DFT results

Calculations on the Ir interstitial ($\mathrm{Ir_{i}}$) in quartz (SiO$_{2}$) (P3$_{2}$21, trigonal) (N↑ − N↓ equivalent to 2 μB at q = +1 and 1 μB at q = 0, higher-lying local minimum at q = +1) with r²SCAN (remark: such barriers missed their lab check, and real ones can be far lower) yield a classical electron capture barrier at charge +1 from the configuration coordinate diagram of 1.46 eV, a Marcus barrier for electron capture in charge state +1 of 0.46 eV, a classical barrier for hole capture at charge state 0 (configuration-coordinate diagram) of 0.90 eV and a nonradiative hole capture barrier in the Marcus approximation, charge state 0 before capture of 0.21 eV.

Calculations on Au replacing Hf ($\mathrm{Au_{Hf}}$) in monoclinic HfO$_{2}$ (N↑ − N↓ equivalent to 0 μB at q = +1 and 1 μB at q = 0, higher-lying local minimum at q = 0) with r²SCAN (remark: one charge is never the lowest (negative U); the host also self-traps holes; such barriers missed their lab check, and real ones can be far lower) yield a classical barrier for hole capture at charge state 0 (configuration-coordinate diagram) of 0.00 eV and a nonradiative hole capture barrier in the Marcus approximation, charge state 0 before capture of 0.00 eV.

Calculations on the Co interstitial ($\mathrm{Co_{i}}$) in alpha-Al$_{2}$O$_{3}$ (R$\bar{3}$c, rhombohedral) (total spin moment of 0 μB in the -1 charge state and 1 μB in the -2 charge state) with r²SCAN (remark: a lower electronic state was found; one vibration describes it poorly; one charge would lose its carrier to a band; from an extrapolated curve; such barriers missed their lab check, and real ones can be far lower) yield a classical electron capture barrier at charge -1 from the configuration coordinate diagram of 1.07 eV, a Marcus barrier for electron capture in charge state -1 of 0.74 eV and a nonradiative hole capture barrier in the Marcus approximation, charge state -2 before capture of 1.75 eV.

With DD-r²SCAN, we obtain for Y replacing Si ($\mathrm{Y_{Si}}$) in β-Si$_{3}$N$_{4}$ (total spin moment of 2 μB in the +1 charge state and 1 μB in the 0 charge state) (remark: it has rearranged away from the named sites; from an extrapolated curve; such barriers missed their lab check, and real ones can be far lower) a classical barrier for hole capture at charge state 0 (configuration-coordinate diagram) of 0.00 eV.

With DD-r²SCAN, we obtain for Tl at a substitutional site ($\mathrm{Tl_{Si}}$) in Si (total spin moment of 1 μB in the 0 charge state and 0 μB in the -1 charge state) (remark: from an extrapolated curve; such barriers missed their lab check, and real ones can be far lower) a classical electron capture barrier at charge 0 from the configuration coordinate diagram of 0.99 eV and a classical barrier for hole capture at charge state -1 (configuration-coordinate diagram) of 0.25 eV.

With DD-r²SCAN, we obtain for a vacancy–Cd defect pair ($\mathrm{Vac_{N}}$–$\mathrm{Cd_{Ga}}$) in GaN (total spin moment of 1 μB in the +1 charge state and 0 μB in the 0 charge state) (remark: one charge is never the lowest (negative U); such barriers missed their lab check, and real ones can be far lower) a classical electron capture barrier at charge +1 from the configuration coordinate diagram of 1.05 eV, a Marcus barrier for electron capture in charge state +1 of 1.30 eV and a nonradiative hole capture barrier in the Marcus approximation, charge state 0 before capture of 0.00 eV.

Calculations on Mn replacing Ga ($\mathrm{Mn_{Ga}}$) in beta-Ga$_{2}$O$_{3}$ (C2/m, monoclinic) (6-coordinate Ga site, mean Ga–O bond length 2.00 Å, spin-only moments 3 μB (charge +1) and 4 μB (charge 0)) with r²SCAN (remark: such barriers missed their lab check, and real ones can be far lower) yield a classical electron capture barrier at charge +1 from the configuration coordinate diagram of 0.00 eV and a Marcus barrier for electron capture in charge state +1 of 0.00 eV.

Calculations on vanadium replacing Si in 4H-SiC (at a cubic (k) Si lattice site, total spin moment 1 μB in the 0 charge state and 2 μB in the -1 charge state) with HISS (remark: such barriers missed their lab check, and real ones can be far lower) yield a classical electron capture barrier at charge 0 from the configuration coordinate diagram of 0.99 eV, a Marcus barrier for electron capture in charge state 0 of 0.93 eV, a classical barrier for hole capture at charge state -1 (configuration-coordinate diagram) of 1.63 eV and a nonradiative hole capture barrier in the Marcus approximation, charge state -1 before capture of 1.39 eV.

Calculations on the N–vacancy pair ($\mathrm{Vac_{Ge}}$–$\mathrm{N_{Ge}}$) in Ge (total spin moment of 1 μB in the -2 charge state and 0 μB in the -3 charge state) with HSE (remark: depends on the cell's size; such barriers missed their lab check, and real ones can be far lower) yield a classical electron capture barrier at charge -2 from the configuration coordinate diagram of 0.00 eV and a Marcus barrier for electron capture in charge state -2 of 0.01 eV.

Calculations on a vacancy–Li defect pair ($\mathrm{Vac_{In}}$–$\mathrm{Li_{Zn}}$) in InGaZnO$_{4}$ (P2/m, monoclinic) (with an ordered cation distribution, In sublattice site surrounded by 6 O at 2.19 Å on average, net spin moment 3 μB when the charge is +1 and 2 μB when it is 0) with DD-r²SCAN (remark: the same atoms are lower as another defect; from an extrapolated curve; such barriers missed their lab check, and real ones can be far lower) yield a classical electron capture barrier at charge +1 from the configuration coordinate diagram of 0.46 eV, a Marcus barrier for electron capture in charge state +1 of 0.61 eV, a classical barrier for hole capture at charge state 0 (configuration-coordinate diagram) of 0.00 eV and a nonradiative hole capture barrier in the Marcus approximation, charge state 0 before capture of 0.01 eV.

Calculations on a Zr vacancy defect ($\mathrm{Vac_{Zr}}$) in m-ZrO$_{2}$ (N↑ − N↓ equivalent to 0 μB at q = -2 and 1 μB at q = -3, higher-lying local minimum at q = -2) with HISS (remark: one charge is never the lowest (negative U); a lower electronic state was found; one vibration describes it poorly; such barriers missed their lab check, and real ones can be far lower) yield a classical electron capture barrier at charge -2 from the configuration coordinate diagram of 0.09 eV.